[rev-vdW-DF2//r2SCAN+rVV10] F-covered Mo(100) at a coverage of 20.2 F atoms/nm², starting from the clean surface, reaction HF(g) → F(surface) + 1/2 H2(g), 0.79 nm² cell (remark: r2SCAN+rVV10 missed its lab check; a rebuilt layer, which a real surface needn't reach; r2SCAN+rVV10's magnetism here may be an artefact): cumulative average reaction energy up to this coverage, starting from zero = -0.97 eV
[rev-vdW-DF2//r2SCAN+rVV10] monolayer MoS2 with 11.5 S atoms per nm² each replaced by 2 O, reaction S(surface) + O2(g) → 2 O(surface) + 1/2 S2(g), 1.40 nm² cell (remark: not checked against measurements; a rebuilt layer, which a real surface needn't reach): cumulative average reaction energy up to this coverage, starting from zero = -1.93 eV
[rev-vdW-DF2//r2SCAN+rVV10] initially bare NiAl(110), after adsorbing 4.3 S per nm², reaction H2S(g) → S(surface) + H2(g), 0.92 nm² cell (remark: r2SCAN+rVV10 missed its lab check): cumulative average reaction energy up to this coverage, starting from zero = -1.64 eV
[rev-vdW-DF2//r2SCAN+rVV10] N-covered Al(110) at a coverage of 8.9 N atoms/nm², starting from the clean surface, reaction N(g) → N(surface), 0.90 nm² cell (remark: r2SCAN+rVV10 missed its lab check; a rebuilt layer, which a real surface needn't reach): cumulative average reaction energy up to this coverage, starting from zero = -7.09 eV
[HSE06//r2SCAN+rVV10] clean (10-10) surface of GaN following HF adsorption to a coverage of 3.0 molecules/nm², reaction HF(g) → HF(surface, split or whole), 0.99 nm² cell (remark: not checked against measurements): cumulative average reaction energy up to this coverage, starting from zero = -2.70 eV, avg. reaction energy, initial coverage 2.0 nm⁻², final coverage as stated = -2.42 eV
[RPBE//r2SCAN+rVV10] Br-covered TiN(100) at a coverage of 8.4 Br atoms/nm², starting from the clean surface, reaction Br(g) → Br(surface), 0.71 nm² cell (remark: not checked against measurements): cumulative average reaction energy up to this coverage, starting from zero = -2.23 eV
[rev-vdW-DF2//r2SCAN+rVV10] reconstructed clean β-Ga2O3(010) surface after adsorption of 7.3 H/nm², reaction H(g) → H(surface), 1.37 nm² cell (remark: not checked against measurements; a rebuilt layer, which a real surface needn't reach): cumulative average reaction energy up to this coverage, starting from zero = -2.98 eV
[r2SCAN+rVV10] Si(111), with one Cl on each top Si atom, after adsorbing 3.5 Cl per nm², reaction Cl(g) → Cl(surface), 1.15 nm² cell (remark: this method missed its lab check on metals; a rebuilt layer, which a real surface needn't reach): cumulative average reaction energy up to this coverage, starting from zero = -2.13 eV